DFT results

Crystal; Symmetry; Functional; Result
Sr15Co2Sc2Ti6O35; P-1, #2; r2SCAN; energy of the lowest non-ferromagnetic order relative to the ferromagnetic state -3 meV per magnetic atom
KSrPtIrO6; P21/m, #11; r2SCAN; magnetic moment per atom 0.0 μB per atom